First-principles data

Calculations on Se substituting for Cl in Rb2ZrClBr5 [I4mm] (1 in 4) with HSE06 (remark: doubtful: it includes the strain energy of another functional's geometry) yield a substitution energy of 3.20 eV.
Calculations on Pd substituting for Ti in tetragonal SrTiO3 [I4/mcm] (1 in 8) with SevenNet-0 (machine-learned potential) yield a substitution energy of 8.64 eV.
With r2SCAN, we obtain for a Zn substitutional on Si (Zn_Si) in Hf₂Si (dihafnium silicide) [I4/mcm] (1 out of 8) a substitution energy of 1.99 eV.
Calculations on a B substitutional on Si (B_Si) (site 2 of 2) in ordered Sn₀.₂₅Si₀.₂₅Ge₀.₅ [P4̄m2] (1 out of 6) with r²SCAN+SOC (remark: doubtful: it includes the strain energy of another functional's geometry) yield a substitution energy of 1.17 eV.
Calculations on Zn substituting for Li in LiBa2CuP2 [P-6m2] (1 in 4) with PBEsol yield a substitution energy of 0.35 eV.
With PBEsol, we obtain for a Se substitutional on Te (Se_Te) (next to 4 Cd) in MgCd₅S₄Te₂ [P3m1] (1 out of 8) a substitution energy of -0.56 eV.
With LDA, we obtain for a S substitutional on As (S_As) (next to 3 Ga and 1 In) in InGa₂PAs₂ [Cm] (1 out of 12) (remark: doubtful: it includes the strain energy of another functional's geometry) a substitution energy of 0.05 eV.
Calculations on a Ta substitutional on vanadium (Ta_V) (site 1 of 2) in SrNb₂V₂O₁₁ [Cm] (1 out of 4) with r2SCAN yield a substitution energy of -0.89 eV.
With PBEsol, we obtain for a Sb substitutional on Ge (Sb_Ge) (site 2 of 4) in SnGe₂Se₂Te [P3m1] (1 out of 12) a substitution energy of 0.53 eV.
Calculations on a Pt substitutional on Rh (Pt_Rh) in Rh₃Co [P6₃/mmc] (1 out of 18) with PBEsol (remark: doubtful: two programs disagree under PBEsol) yield a substitution energy of -0.18 eV.
Calculations on a vanadium substitutional on Ti in TiTaAlC [P6̄m2] (1 out of 8) with r2SCAN yield a substitution energy of 0.71 eV.
With MACE-MPA-0 (machine-learned potential), we obtain for a Cu substitutional on Ir (Cu_Ir) in Ca₃Ir₄Si₄ [I4̄2m] (1 out of 12) a substitution energy of 1.41 eV.